First-principles data

compound & space group & measured & functional & result \\
\hline
Bi4Ge3O12 & I-43d & density 7.13 g/cm³ (298 K) & r2SCAN meta-GGA & D_calc 7.06 g cm⁻³; decomposition energy (negative if stable) -25 meV/atom; E_coh 4.49 eV/atom \\
monoclinic gallium aluminum nitride (GaAl2N3) & Cm, No. 8 & - & r2SCAN+rVV10 & D_calc 4.29 g cm⁻³; decomposition energy (negative if stable) 6 meV/atom; E_coh 5.50 eV/atom \\
wülfingite (Zn(OH)2) & - & density 3.05 g/cm³ (orthorhombic, 298 K) & r2SCAN+rVV10 & D_calc 3.21 g cm⁻³; decomposition energy (negative if stable) 8 meV/atom; E_coh 3.71 eV/atom \\
Nb3Mo5 & P4/mmm & - & r2SCAN meta-GGA & D_calc 9.58 g cm⁻³; decomposition energy (negative if stable) -2 meV/atom; E_coh 6.04 eV/atom; Fermi-level density of states 0.45 per eV per atom \\
cubic scandium gallium nitride (Sc3GaN) & Pm-3m, No. 221 & - & r2SCAN meta-GGA & D_calc 4.35 g cm⁻³; decomposition energy (negative if stable) -83 meV/atom; E_coh 5.23 eV/atom; Fermi-level density of states 0.44 per eV per atom \\
trigonal SrAs2O6 & P-31m, No. 162 & - & r2SCAN meta-GGA & D_calc 4.93 g cm⁻³; decomposition energy (negative if stable) -93 meV/atom; E_coh 4.66 eV/atom \\
BaMg5Sn2 & Immm & - & r2SCAN meta-GGA & D_calc 3.77 g cm⁻³; decomposition energy (negative if stable) 23 meV/atom; E_coh 2.47 eV/atom; Fermi-level density of states 0.23 per eV per atom \\
orthorhombic molybdenum nickel phosphide (Mo2Ni6P3) & Pmmn, No. 59 & Mo2Ni6P3 (orthorhombic): density 7.63 g/cm³ (directly measured density) & r2SCAN meta-GGA & D_calc 8.36 g cm⁻³; decomposition energy (negative if stable) -1 meV/atom; E_coh 4.97 eV/atom; Fermi-level density of states 0.62 per eV per atom \\
chalcopyrite MgSiAs2 & - & - & r2SCAN meta-GGA & D_calc 3.59 g cm⁻³; decomposition energy (negative if stable) -21 meV/atom; E_coh 3.45 eV/atom \\
tetragonal Sc3MgIn4 intermetallic & I4/mmm, No. 139 & - & r2SCAN meta-GGA & D_calc 5.80 g cm⁻³; decomposition energy (negative if stable) 23 meV/atom; E_coh 3.40 eV/atom; Fermi-level density of states 0.47 per eV per atom \\
cubic WAl intermetallic & Pm-3m, No. 221 & - & r2SCAN meta-GGA & D_calc 11.58 g cm⁻³; decomposition energy (negative if stable) 505 meV/atom; E_coh 5.42 eV/atom; Fermi-level density of states 1.12 per eV per atom \\
tetragonal tin germanide (SnGe3) & P-4m2, No. 115 & - & r2SCAN meta-GGA & D_calc 5.42 g cm⁻³; decomposition energy (negative if stable) 48 meV/atom; E_coh 3.68 eV/atom; Fermi-level density of states 0.02 per eV per atom \\